SiGe (F-43m) with C replacing 0.926% of the Si atoms (2.2×10²⁰ cm⁻³), neutral dopants arranged periodically in an ordered alloy, fixed undoped r2SCAN cell, without spin-orbit interaction / LAK on r2SCAN geometries (remark: the same calculation in HSE06 missed its lab check) / calculated doped-minus-undoped band gap difference using the host-like band edges 0.003 eV